DFT results

| crystal | symmetry | case | theory | remark | result |
|---|---|---|---|---|---|
| K2NiF4-type C2S | - | (100) in-plane biaxial strain of -1% | PBE0 | - | calculated direct gap Eg,dir 7.732 eV; total energy per atom referenced to zero strain 2.284 meV per atom; mean in-plane normal stress in the tension-positive convention -3.528 GPa |
| BaMgNF | P4/nmm | - | HSE06 | - | calculated energy band gap 3.54 eV |
| K2BaTa2O7 | I4/mmm | - | MACE-MPA-0 (machine-learned potential) | - | lowest optical-branch frequency at the BZ center (negative for an imaginary mode) 62.06 1/cm |
| Rb2HgSiSe4 | I-42m | - | HISS | without LO-TO splitting | highest Γ-point phonon frequency 426 1/cm |
| ordered In0.25Al0.75P0.5Sb0.5 | C2 | fixed InGa3P2Sb2 cell | MACE-MPA-0 (machine-learned potential) | - | lowest optical-branch frequency at the BZ center (negative for an imaginary mode) 73.93 1/cm |
| Ga4AsBi3 | R3m | - | LDA | - | formation energy from the elements 0.01 eV per atom |
| InAsO2 | R-3m | fixed InScO2 cell | r²SCAN | - | mean nearest-neighbour (NN) spacing 2.105 Å; avg. NN distance at the As site (2 neighbors) 2.073 Å |
| ordered Ga0.25Al0.75Sb0.25As0.75 | P3m1 | - | PBEsol | - | second-order elastic constant C44 28.19 GPa; Poisson's ratio νH in the Hill approximation 0.276; HV (empirical estimate) 5.133 GPa; polycrystalline longitudinal sound velocity 5.092 km/s; vt (polycrystal) 2.830 km/s; Debye temperature from elastic wave velocities 323.9 K |
| Li7O2I3 | I4/mmm | - | r²SCAN | - | low-frequency dielectric constant 11.0 |
| Cu2ZnI4 | I-42m | [100] axis strained uniaxially by +2% | PET-MAD-S 1.6 (machine-learned potential) | - | atomic volume 31.2 Å³ per atom |
| Be4SO3 | Amm2 | - | HLE16 | - | average electron effective mass 0.56 m₀ |
| wurtz-stannite Cu2CdSiSe4 | - | - | HSE06 | - | calculated energy band gap 1.59 eV |